Crystal; Symmetry; Functional; Net magnetic moment [μB per atom]
AgZn2IrO4; P-3m1; r2SCAN; 0.00
anatase hafnium oxide; #141; HSE06; 0.00
tetragonal Re₄MoTa₂Hf; #139; r2SCAN; 0.00
orthorhombic Zn₃ReHf₄; #47; PBEsol; 0.00